Computed values

compound	symmetry	system	method	result
C	Fd-3m	Mg on C's site next to N on C's site, charge 0, spin 1/2, about Cs symmetry, nucleus: C with 4 C at 1.49 to 1.56 Å and 1 Mg at 2.53 Å, 1.49 Å from the atom with the most spin, mean of 2 alike	HSE06	A_iso(¹³C) -17.4 MHz; dipolar ¹³C hyperfine coupling constant T (A∥ = a_iso + 2T) 2.18 MHz; Voronoi spin population of the atom 0.005 electrons; PAW-sphere s spin population of the atom -0.003 electrons; local p-channel spin population (PAW-sphere projection) -0.003 electrons
4H-SiC	-	carbon-site beryllium, 4H polytype, charge -1, spin 1/2, on the quasi-cubic site of C, about Cs symmetry, nucleus: C with 4 Si at 1.88 to 1.92 Å, 3.08 Å from the atom with the most spin, mean of 2 alike	PBEsol on HSE06 geometries	A_iso(¹³C) 20.5 MHz; dipolar ¹³C hyperfine coupling constant T (A∥ = a_iso + 2T) 8.49 MHz; Voronoi spin population of the atom 0.081 electrons